Simulation summary

| formula | symmetry | system | theory | μ(Mn) at the transition state [μ_B] |
|---|---|---|---|---|
| molybdenum disilicide | I4/mmm | manganese interstitial migration | PBEsol on r2SCAN geometries | 1.30 |